Calculations on the (110) orthorhombic NbRh surface (Pmma) (d_slab = 7.8 Å) with HSE06 yield a D(E) averaged from about 0.2 eV below to about 0.2 eV above E_F of 0.535 states/eV per atom.